1. Mg_Ta defect 4.2 Å beneath the Si-terminated (10-12) surface of TaSi2: rev-vdW-DF2 Mg height above the topmost atoms of the clean surface -4.10 Å, off-center displacement of Mg 0.06 Å, closest magnesium–silicon contact distance 2.64 Å, closest magnesium–tantalum contact distance 3.15 Å, q_Bader(Mg) 1.54 e, greatest distance moved by a host atom 0.14 Å
2. substitutional Mg (Si site, 1.4 Å deep) in Si-terminated RhSi(011) (MnP prototype), axes b < a < c: rev-vdW-DF2 Mg height above the topmost atoms of the clean surface -1.48 Å, off-center displacement of Mg 0.21 Å, closest magnesium–rhodium contact distance 2.54 Å, closest magnesium–silicon contact distance 2.64 Å, q_Bader(Mg) 1.46 e, greatest distance moved by a host atom 0.32 Å